DFT results

zincblende GaN with 8.33% of the cations replaced by Be and 8.33% of the anions by O, zero external stress, random alloy modelled by one Ga$_{44}$Be$_{4}$N$_{44}$O$_{4}$ SQS; r2SCAN+rVV10; mean atomic charge of Ga from Bader analysis 1.66 e; mean atomic charge of Be from Bader analysis 1.74 e; mean atomic charge of N from Bader analysis -1.69 e; mean atomic charge of O from Bader analysis -1.44 e
vacancy-compensated Hf-doped GaN in the layered hexagonal phase, kept flat, with 6.25% Hf and 2.08% vacancies per cation site, zero external stress, random alloy modelled by one Ga$_{44}$Hf$_{3}$N$_{48}$ SQS; r2SCAN+rVV10; mean atomic charge of Ga from Bader analysis 1.70 e; mean atomic charge of Hf from Bader analysis 2.38 e; mean atomic charge of N from Bader analysis -1.71 e
wurtzite GaN with 4.17% Nd on the cation sublattice, zero external stress, random alloy modelled by one Ga$_{46}$Nd$_{2}$N$_{48}$ SQS; r2SCAN+rVV10; mean atomic charge of Ga from Bader analysis 1.66 e; mean atomic charge of Nd from Bader analysis 1.89 e; mean atomic charge of N from Bader analysis -1.67 e
zb-GaN:Ca,Hf with Ca on 8.33% and Hf on 8.33% of cation sites, zero external stress, random alloy modelled by one Ga$_{40}$Ca$_{4}$Hf$_{4}$N$_{48}$ SQS; r2SCAN+rVV10; mean atomic charge of Ga from Bader analysis 1.63 e; mean atomic charge of Hf from Bader analysis 2.31 e; mean atomic charge of Ca from Bader analysis 1.45 e; mean atomic charge of N from Bader analysis -1.67 e
h-BN-like GaN with 16.7% Sc substitution on the cation sublattice, layers constrained to be planar, Ga$_{40}$Sc$_{8}$N$_{48}$ SQS supercell, one configuration, coherent with wurtzite (0001) at 0% biaxial strain; r2SCAN+rVV10; mean atomic charge of Ga from Bader analysis 1.69 e; mean atomic charge of Sc from Bader analysis 1.89 e; mean atomic charge of N from Bader analysis -1.72 e
wurtzite GaN with 4.17% B on the cation sublattice, (0001) film, +1% biaxial strain, one Ga$_{46}$B$_{2}$N$_{48}$ SQS; r2SCAN+rVV10; mean atomic charge of Ga from Bader analysis 1.66 e; mean atomic charge of B from Bader analysis 2.19 e; mean atomic charge of N from Bader analysis -1.68 e
h-BN-like GaN with 33.3% Y substitution on the cation sublattice, layers constrained to be planar, Ga$_{32}$Y$_{16}$N$_{48}$ SQS supercell, one configuration, coherent with wurtzite (0001) at +2% biaxial strain; r2SCAN+rVV10; mean atomic charge of Ga from Bader analysis 1.62 e; mean atomic charge of Y from Bader analysis 1.98 e; mean atomic charge of N from Bader analysis -1.74 e
Ca-Sn co-doped wurtzite GaN with 25% Ca and 25% Sn on the cation sites, zero external stress, random alloy modelled by one Ga$_{24}$Ca$_{12}$Sn$_{12}$N$_{48}$ SQS; r2SCAN+rVV10; mean atomic charge of Ga from Bader analysis 1.63 e; mean atomic charge of Ca from Bader analysis 1.46 e; mean atomic charge of Sn from Bader analysis 1.96 e; mean atomic charge of N from Bader analysis -1.67 e